Simulation summary

According to RPBE//rev-vdW-DF2, CH₃N(CH)CH₂ on Al/Ru-terminated RuAl(110) (remark: the same calculation in rev-vdW-DF2 missed its lab check) has a formation energy (against CH4(g), NH3(g) and H2(g)) of 4.10 eV. According to r2SCAN+rVV10//rev-vdW-DF2, MoF/Si-terminated Mo₃Si(110) with an F precoverage of 5.9 nm⁻² (simulation cell of 1.35 nm² in the surface plane) (remark: the same calculation in rev-vdW-DF2 missed its lab check on clean surfaces; the layer rearranges into a higher form than its reference, and a lower one may exist) has a formation energy (against Mo(s), HF(g) and H2(g)) of 0.17 eV and a change in adsorption energy from the clean surface (positive if weaker) of 0.65 eV. According to r2SCAN, vacant O site in amorphous In–La oxide (In:La = 5:1) (mean over sites, Fermi level at the conduction band minimum, against ½O₂) (remark: a learned potential made the glass; not checked against measurements; some of its traps are shallow in r2SCAN, and may ionise in a larger cell; at some sites another trap is over 1 eV lower) has a formation energy (charge 0) of 3.93 eV. According to optB88-vdW//rev-vdW-DF2, TaF adsorbed on Si-terminated TaSi2(10-12) precovered with 15.7 Si per nm² (1.53 nm² cell) (remark: the same calculation in rev-vdW-DF2 missed its lab check on clean surfaces; the layer has a lower arrangement that the search missed; the layer is metastable) has a formation energy (against Ta(s), HF(g) and H2(g)) of -2.23 eV. At the r2SCAN+rVV10//rev-vdW-DF2 level, CHOH adsorbed on the (101̄5) surface of ruthenium precovered with 1.2 dmpd per nm² (1.69 nm² cell, dmpd: 2,4-dimethylpentadienyl) (remark: the same calculation in rev-vdW-DF2 missed its lab check on clean surfaces) shows a formation energy (against CH4(g), H2O(g) and H2(g)) of 0.84 eV. According to RPBE//rev-vdW-DF2, HfBr on Hf/N-terminated HfN(100) (remark: the same calculation in rev-vdW-DF2 missed its lab check) has a formation energy (against Hf(s), HBr(g) and H2(g)) of -0.37 eV. At the HISS level, interstitial H near the interface of Al2SiO5 on GaN(0001) (2.8 Å into the amorphous Al2SiO5 from interface 2, the N face, (000-1), of GaN against Al2SiO5, bonded to 1 O at charge +1, bonded to 1 Al at charge -1, Fermi level at the VBM of GaN, against H2 molecules) (remark: one site in one model; not checked against measurements) shows a formation energy (charge +1) of -2.88 eV and a formation energy (charge 0) of 2.34 eV. According to RPBE//rev-vdW-DF2, adsorbed cyclo[CCHCHCHCH] on TiSi₂(131) in the C54 structure with Si/Ti termination (lattice axes ordered a < b < c) (remark: the same calculation in rev-vdW-DF2 missed its lab check) has a formation energy (against CH4(g) and H2(g)) of 5.82 eV.